HSE run on AgCuIn4 [Fmmm, orthorhombic], substitutional Ni impurity at the Cu site, 1/4 substitution finished: density of states within about 0.4 eV of the Fermi level = 0.334 states/eV per atom
GGA-PBEsol run on Mg3La3PdIn2 [P-62m], (10-10) surface, 19.8 Å film finished: density of states within about 0.2 eV of the Fermi level = 1.061 states/eV per atom
HSE run on Y2SeSTe [Imm2, orthorhombic] finished: elastic Debye temperature = 242.5 K
GAM run on CoGeO3 [C2/c], neutral O vacancy (site 2 of 3), 40-atom cell finished: net spin moment of the cell = 24 μB, largest spin moment on one atom = 2.642 μB